Simulation summary

Crystal, Space group, Case, Theory, Orientationally averaged effective hole mass (harmonic average) [m_e], E_strained − E_unstrained [meV atom⁻¹], ⟨σ_∥⟩ (tension positive) [GPa]
InGaO3 (indium gallium oxide), "R-3, no. 148", +0.8% (0001) biaxial strain, DFT (PBEsol), 2.250, 1.524, 2.949